H* on Ir(211)
functional: rev-vdW-DF2
smallest bond length between H of the adsorbate and Ir of the surface: 1.80 Å